First-principles data

Q: What does HSE06 give for a (110) film of InAs (about 11 Å thick, with Sb for the outermost As)?
A: The E_vac − E_CBM is 3.83 eV.

Q: What does PBE give for the neutral tungsten self-interstitial in W₃MoSe₆Te₂ (P-6m2, #187) (36-atom cell, from the pure elements) (remark: doubtful: it includes the strain energy of another functional's geometry)?
A: The formation enthalpy is 3.41 eV.